Computed values

At the a mean-field microkinetic model on r2SCAN+rVV10//rev-vdW-DF2 (worse than guessing on published processes) level, three-step thermal ALD of Ir on Ir(111) ([Ir(cod)(EtCp)] → O$_{2}$ → CH$_{3}$OH) (doses: 10 Pa for 2 s then 100 Pa for 10 s then 100 Pa for 10 s, with 5 s purges, cod: 1,5-cyclooctadiene) (remark: this model missed its lab check; the model has no sink for the precursor's carbon, so any that stays limits growth; no growth of Ir, with solid C favoured; that may be false, as this functional puts deposition too far uphill) shows a net Ir growth per cycle at 100 °C of 0.00 atoms/nm², a net Ir growth per cycle at 200 °C of 0.00 atoms/nm² and a net Ir growth per cycle at 300 °C of 0.00 atoms/nm².